Computed values

Within HSE06, interstitial C near SiO₂ on the (0001)/(000-1) faces of 4H-SiC, model 3 (4.9 Å past interface 1 into amorphous SiO₂ on the 4H-SiC(0001) Si face, bonds to 1 O and 1 Si when charged +2, to 1 O and 2 Si when charged -1) (remark: one site in one model; a metastable level; includes a wider rearrangement of the stack; this method missed its lab check; includes rebonding) is found to have a vertical +1 → 0 trap level referenced to the VBM of 4H-SiC of 2.52 eV, a Franck-Condon relaxation energy in charge state 0 after the vertical transition from +1 of 2.43 eV and a mass-weighted distortion ΔQ (+1/0) of 15.5 amu^½ Å.